First-principles data

MnNa2O4Si [Pc], Sr_Na (site 1 of 2), substitution level 1/8 by r2SCAN+rVV10 (remark: doubtful: the moment doesn't fit the electron count, so bands are partly filled on this k-mesh) => total magnetic moment per cell 20.11 μ_B, largest on-site spin moment 4.191 μ_B
Br2GeIRb [P21/m], V_I⁰, supercell of 30 atoms by r2SCAN => total magnetic moment per cell 1 μ_B, largest on-site spin moment 0.350 μ_B